DFT results

According to TASK, a silicon vacancy (V_Si) in the vicinity of the Si(001)-Si3N4 interface (located in Si, interface 1 at a distance of 1.2 Å) (remark: one site in one model; includes a wider rearrangement of the stack; the carrier is trapped on other atoms nearby; its rebonding leaves an atom further out short of a bond; the same calculation in HSE06 missed its lab check) has a thermodynamic charge-state transition energy (0/-1) from the top of the silicon valence band of 0.36 eV.
At the TASK level, an O vacancy with added NH near the interface of HfO2 on Si(001) (0.3 Å into the amorphous HfO2 from interface 1, the upper (001) face of Si against HfO2) (remark: one site in one model; one charge is only metastable; the passivant doesn't stay bonded at the defect; its rebonding leaves an atom further out short of a bond; the same calculation in HSE06 missed its lab check) shows a thermodynamic charge-state transition energy (0/-1) from the top of the silicon valence band of 2.37 eV.